When AlAs:C (F-43m, [C] = 1.4×10²¹ cm⁻³, 6.25% of the As sublattice) (periodic charge-neutral doping, pristine r2SCAN lattice constants, SOC not included) is calculated with HSE06 on r2SCAN geometries (remark: not checked against measurements), the free-hole-to-acceptor ratio p/NA is 1 and the calculated host bandgap before doping is 2.085 eV.
We ran RPBE on r2SCAN+rVV10 geometries on tetragonal (P4mm) PbTiO3(001) sandwiched between RuO2-terminated SrRuO3(001) electrodes under short-circuit conditions (N = 17 cation planes, PbO-ended film, epitaxially strained cubic perovskite SrRuO3 electrodes, abrupt interfaces, one polar domain, 100% Ca on the outermost cation sites at the top interface, P up (toward the top interface)) (remark: the same calculation in HSE06 missed its lab check; sensitive to spin; a band edge is near the Fermi level in r2SCAN+rVV10, so carriers may spill into the film) and found that its Schottky barrier for electrons ΦBn (P away from the contact) is 1.06 eV, its electron Schottky barrier height with polarization pointing toward the interface is -0.10 eV, its Schottky barrier for holes ΦBp (P away from the contact) is 0.64 eV and its hole barrier height for polarization directed toward the interface is 1.80 eV.